Simulation summary

- (010) monoclinic Ag2CdSiSe3S surface (Cm): RPBE (remark: relaxed again to a volume 9% larger than its try's) adsorption energy of atomic carbon at the GGA-RPBE level 4.28 eV
- Pt2Si (I4/mmm), (101) surface: RPBE adsorption energy of atomic carbon at the GGA-RPBE level 4.25 eV, CH3 adsorption energy (RPBE) 0.84 eV, C adsorption energy minus CH3 adsorption energy (RPBE) 3.41 eV